First-principles data

Task: estimate the r²SCAN+D3(BJ) result for AgAl in No. 65.
Answer: density of states within about 0.2 eV of the Fermi level 0.249 states/eV per atom and mean Fermi velocity 10.93 10⁵ m/s

Task: estimate the SevenNet-l3i5 (machine-learned potential) result for Cd5S2SeTe2 in I-4m2 (-1.2% uniaxial strain along [001]).
Answer: energy relative to the unstrained cell 0.295 meV/atom and uniaxial stress, positive in tension -0.252 GPa

Task: estimate the GFN1-xTB (tight binding) result for PbSi2N4 in No. 9.
Answer: bulk modulus 145 GPa

Task: estimate the PET-OMAD-S (machine-learned potential) result for Mo3InS3 in P63/m.
Answer: lowest optical phonon at the zone centre (negative if imaginary) 43.17 cm⁻¹

Task: estimate the revPBE result for rutile (TiO2) (-0.75% uniaxial strain parallel to [001]) (remark: doubtful: it includes the strain energy of another functional's geometry).
Answer: energy relative to the unstrained cell 3.333 meV/atom

Task: estimate the rSCAN result for B2NAs in P-4m2 (+0.5% biaxial strain in the (110) plane).
Answer: energy relative to the unstrained cell 0.648 meV/atom and mean in-plane stress, positive in tension 2.389 GPa

Q: What does rVV10 give for Ga2AlBN4 in No. 8 (at p = 6 GPa)?
A: The lattice constant a is 12.83 Å, the lattice constant b is 2.925 Å, the lattice constant c is 5.251 Å, the density is 4.311 g/cm³, the mean distance to the nearest neighbour is 1.685 Å and the shortest distance from N to its first shell of neighbours is 1.419 Å.

Task: estimate the PET-OMat-S (machine-learned potential) result for CsTiCl3 in No. 194 ((0001)-plane biaxial strain: -1%).
Answer: volume 28.4 Å³/atom

Q: What does r2SCAN give for NaInW2O8 in No. 3 (at the lattice parameters of CuInW2O8)?
A: The calculated band gap is 3.59 eV.

Q: What does PBEsol give for TaWSi4 in No. 65 (remark: without LO-TO splitting)?
A: The highest zone-center phonon frequency is 404 cm-1.

Q: What does PET-OMat-S+D3(BJ) (machine-learned potential) give for Ga4SeS3 in P-3m1 (P-3m1 order with 0% unlike pairs)?
A: The energy relative to the P3m1 order is 0.048 meV/atom.

Task: estimate the PBE result for W2CO in No. 9 (at p = 6 GPa).
Answer: density of states within about 0.4 eV of the Fermi level 0.405 states/eV per atom

Task: estimate the LDA result for HfZrN2 in No. 187 (remark: doubtful).
Answer: mean Fermi velocity 4.680 10⁵ m/s

Task: estimate the PBEsol result for HfZrO4 in P-4m2 (remark: without LO-TO splitting).
Answer: highest zone-center phonon frequency 656 cm-1

Q: What does GFN1-xTB (tight binding) give for 3C-SiC ((111)-plane biaxial strain: +0.5%)?
A: The calculated band gap is 1.91 eV.
Experimentally, unstrained SiC (3C, F-43m) has a band gap of 2.2 eV (298 K).

Q: What does PBEsol give for BiAlPAs in No. 25?
A: The formation energy is 0.01 eV/atom.